First-principles data

- La5CS4 (110) (I4/m), thickness t = 19.3 Å: r2SCAN+SOC WF 2.28 eV
- ZrPdNiSn (F-43m), (110) surface, 4.5 Å film: r2SCAN WF 4.16 eV